| compound | space group | functional | remark | energy of mixing from SbVO4 and SbTaO4 in the Cmc21 structure [meV/atom] |
|---|---|---|---|---|
| Sb2TaVO8 | Cm | DFT (PBEsol) | doubtful: the cell and its end members may not have kept one structure | 7.922 |